HISS gives Nb2 Se1 (space group #129) a computed band-gap energy of 0.00 eV.
HSE06 predicts that TiSiC2 (space group P-4m2) (at 5 GPa) has a computed band-gap energy of 1.54 eV.
r²SCAN predicts that Br4 Cs1 Fr3 I4 (space group #38) has a computed band-gap energy of 1.55 eV.
HSE06 gives Fe3 Ge1 (space group #225) (+1.2% uniaxial strain along [111]) a computed band-gap energy of 0.00 eV.
GW (G₀W₀@r2SCAN) gives MgHg2ZnTe4 (space group P3m1) (+2.25% shear strain between [11-20] and [0001]) a computed band-gap energy of 0.84 eV.
DD-r2SCANH predicts that CsMgBr3 (space group P63/mmc) (on the lattice of CsMgCl3) has a computed band-gap energy of 7.15 eV.
PBEsol predicts that Ge1 Ta1 W1 (space group #129) has a computed band-gap energy of 0.00 eV.
r²SCAN predicts that TiMoRu3Co3 (space group P-4m2) has a computed band-gap energy of 0.00 eV.